Computed values

[DFT-r2SCAN] (100)-oriented BaPd2InAl surface (space group #129), 9.1 Å film: average nearest-neighbor distance = 2.697 Å, slab thickness d between the centres of the outermost atoms = 7.036 Å, closest atom–atom distance = 2.432 Å
[DFT-HSE06] Cs2TaOCl5 (space group I4mm): calculated largest eigenvalue gap in the neighborhood of the Fermi level = 4.098 eV, calculated HOMO-LUMO gap = 4.098 eV
[PBEsol+DMFT] Zr4VC2N3 (space group Imm2): max. long-lived d moment (PM state) = 0.439 μ_B, largest instantaneous d-shell magnetic moment = 1.848 μ_B
[DFT-PBEsol] Ba3NiO4 (space group #167), Ti_Ni center, 1 in 4 (remark: doubtful: the run may have ended in a false, metastable or unconverged electronic or spin state): largest local magnetic moment (spin contribution) = 1.141 μ_B
[PBEsol+U] CrPd2O6, neutral V_O center (next to 1 Cr and 2 Pd) in a sheet, 27-atom cell: total spin magnetic moment of the cell = 6 μ_B, largest local magnetic moment (spin contribution) = 2.439 μ_B
[DFT-HSE06] Ti2ZnAl (space group P4/mmm), (110) surface, 7.9 Å film: WF = 4.0 eV
[MACE-MPA-0 (machine-learned potential)] Sc4IrBi2 (space group #140) (remark: without LO-TO splitting): highest-frequency Γ mode without LO–TO splitting = 237 cm^-1
[DFT-r2SCAN] Ni2B (space group Pnma), neutral Ni vacancy (15-fold site), 24-atom cell, Ni-rich: formation enthalpy = 1.6 eV
[r²SCAN+D3(BJ)] HfTaS2Te2 (space group #156): E_f = -1.1 eV/atom
[DFT-r2SCAN] ordered Sn0.125Ge0.875 (space group #115): length of lattice vector a = 4.097 Å, c = 11.58 Å
[DFT-r2SCAN] Ta8BP3 (space group #89): density ρ = 14.31 g/cc, average nearest-neighbor distance = 2.519 Å, length of lattice vector a = 5.937 Å, c = 5.108 Å, mean B–neighbor distance (10 nearest neighbors) = 2.518 Å, mean P–neighbor distance (10 nearest neighbors) = 2.565 Å
[PBEsol+D3(BJ)] CaSn2, (10-10) slab, about 12 Å thick, with Ge for the outermost Sn: DOS within ~0.2 eV of EF = 0.570 states/eV per atom
[DFT-PBEsol] (100)-oriented Ag4Cu surface (space group #63), 4.0 Å film: WF = 4.6 eV
[DFT-r2SCAN] Ta2Si3C5 (space group #8): density ρ = 7.100 g/cc, average nearest-neighbor distance = 1.929 Å, length of lattice vector a = 10.50 Å, unit cell dimension b = 3.191 Å, c = 8.096 Å, conventional unit cell angle β = 119.2 deg
[DFT-PBEsol] LiSn2BiSe4 (space group #10), neutral Bi_Li center, 32-atom cell, from the pure elements: formation enthalpy = 2.1 eV
[r²SCAN+D3(BJ)] Hf3N4 (hafnium(IV) nitride) (space group #166), (11-20) surface plane, 8.5 Å film: E_surf = 2.7 J/m2